With HSE06-D3(BJ)//r2SCAN+rVV10, we obtain for the reaction CH3(g) + H* → CH4(g) (abstraction by a radical) at a surface Ge atom on H-covered Ge(111) (1.25 nm² cell) (remark: not checked against measurements) an E_ads before reaction (negative = bound) of -0.11 eV and a reaction energy with both reactants and products at infinite separation of -1.61 eV.
Calculations on the reaction O-AlMe2* + H2O2 → O-AlMe(OMe)* + H2O (oxidant's insertion; following O-H* + AlMe3 → O-AlMe2* + CH4; the grafted Al is bonded to one O and one OH of the surface) on α-cristobalite SiO2(101) at a hydroxyl coverage of 4.9 nm⁻² (one OH per silanol Si) (1.63 nm² cell) with r2SCAN+rVV10 (remark: not checked against measurements) yield an adsorption energy E_ads of the reactant (negative = exothermic) of -0.90 eV, an E_rxn (non-interacting reactants to non-interacting products) of -4.29 eV, a pre-desorption reaction energy E_rxn (vs. separated reactants) of -4.91 eV and an E_des of the gas-phase product of 0.62 eV.